GGA-PBEsol run on Sn at the Σ7 [-111] symmetric tilt boundary with a (321) boundary plane in bcc Mo, solute coverage of one atom per 0.93 nm² (remark: only its sign in r2SCAN was checked against measurements) finished: Rice-Wang ΔW_sep per solute, no solute migration to a better surface site after cleavage (< 0 embrittling) = -1.21 eV
harmonic transition-state theory on RPBE//rev-vdW-DF2 run on reaction CH* → C* + H* on Al/Sc-terminated Al3Sc(111) precovered with 13.8 Al per nm², surface cell area 1.16 nm² finished: log10 k_fwd (s⁻¹) at 200 °C = -2.2, log10 k_fwd (s⁻¹) at 300 °C = 0.5, log10 k_fwd (s⁻¹) at 400 °C = 2.5, log10 of the reverse rate constant in s⁻¹ at 300 °C, per site at unit coverages = 6.6